DFT results

formula	symmetry	system	functional	remark	result
scission of surface-bound Ir(C2H4)Cl2 into surface-bound IrCl2 and C2H4 on Ir(111)	-	-	optB88-vdW//rev-vdW-DF2	the same calculation in rev-vdW-DF2 missed its lab check	Ea from the adsorbed reactant 0.47 eV
Rh(cyclo[CCHCHCHCH])(CO)2 on Rh(211)	-	-	r²SCAN+rVV10//rev-vdW-DF2	the same calculation in rev-vdW-DF2 missed its lab check; the slab's lower magnetic state isn't used	formation energy w.r.t. Rh(s) + CH4(g) + H2O(g) + H2(g) 6.82 eV
free pair of neutral manganese and antimony atoms	-	lowest electronic state found	scalar-relativistic r²SCAN	-	ΔE from the lowest to the next-lowest electronic configuration found at R = 0.35 Å 0.92 eV; ΔE from the lowest to the next-lowest electronic configuration found at R = 0.5 Å 0.76 eV; ΔE from the lowest to the next-lowest electronic configuration found at R = 0.6 Å 0.21 eV; ΔE from the lowest to the next-lowest electronic configuration found at R = 0.7 Å 0.84 eV; ΔE from the lowest to the next-lowest electronic configuration found at R = 0.8 Å 0.72 eV; ΔE from the lowest to the next-lowest electronic configuration found at R = 0.9 Å 1 eV
Zn in place of one Si atom 4.5 Å below the Si-terminated hexagonal MoSi2(10-11) surface	-	-	RPBE on rescaled rev-vdW-DF2 geometries	the same calculation in rev-vdW-DF2 missed its lab check on pure metals	E_f(Zn_Si) with respect to solid Zn and Si 0.96 eV
rock-salt phase of MgO	-	(001) film at 0% biaxial strain, space group Fm-3m, pseudocubic axes a ≤ b, single domain at 0 K and fixed strain	DFT-PBEsol	not checked against measurements; r2SCAN+rVV10 misses the rise in permittivity seen in real (Be,Mg)O films	ΔD/(ε0 ΔE) normal to the film between E = ±1 MV/cm 10.1; out-of-plane induced polarization at 1 MV/cm 0.81 μC/cm2; volumetric energy storage density (ESD) at 1 MV/cm applied across the film thickness 0.40 J/cm³
bare rutile TiO2(110)	-	ordered monolayer of the thiol C8H18S (R-SH → RS* + H*, R = octyl, H* on a surface anion)	BEEF-vdW on rev-vdW-DF2 geometries	not checked against measurements; sensitive to the slab's thickness; a small difference, which magnifies errors; at one density or more, protons moved, so the layer isn't quite the equation's product	ΔE_rxn per additional molecule for a coverage change from 2.61 to 3.49 nm⁻² (exothermic if negative) -0.8 eV
F adsorbed on clean InP(110), coverage 12.2 nm⁻²	-	1.47 nm² cell	RPBE//r²SCAN+rVV10	a rebuilt layer, which a real surface needn't reach; r2SCAN+rVV10 missed its lab check on level shifts	ΔV_vac relative to the unmodified surface, referenced to the bulk-like potential in the slab interior 0.85 eV
GeSi3	P-4m2	Pb on Si's site, an ordered alloy, on the 2g site with 2 Si + 2 Ge neighbours at a mean 2.38 Å	DFT-HSE06	this method missed its lab check	only thermodynamically stable charge state 0.00 e